W(CO)6 on clean InP(110), coverage 0.68 per nm², intact
functional: r2SCAN+rVV10
shortest bond from adsorbate O to surface In: 2.72 Å
largest change in W-C bond length on adsorption: -0.020 Å